Task: estimate the PBEsol result for GaAl2P3 (Imm2) (-1% uniaxial strain along [100]).
Answer: E<sub>strain</sub> 0.857 meV per atom and tension-positive uniaxial stress -1.309 GPa